Computed values

Crystal & System & Method & Shortest Si–N bond length at the defect [Å] \\
\hline
β-trisilicon tetranitride & $\mathrm{Ge_{Si}}$-$\mathrm{Si_{N}}$ associate, q = +3, point group Cs & RPBE at r²SCAN's lattice & 1.671 \\